DFT results

At the HSE level, Ir on In's site in bixbyite In2O3 in Ia-3 (on the In site with 6 O neighbours at a mean 2.18 Å, net spin 2 μB at charge +2 and 1 μB at charge +1) shows a total mass-weighted distortion ΔQ (+2/+1) of 1.70 amu^½ Å and a maximum atomic displacement between charge states +2 and +1 of 0.13 Å.